Calculated properties

* tetragonal SnGeTe2 (110) (P4/mmm), 6.1 Å film: DFT (PBEsol) ionization potential 4.0 eV
* AlGaO3, (0001) film, about 9 Å thick, with Bi for the outermost Ga: r2SCAN meta-GGA calculated smallest direct gap 4.107 eV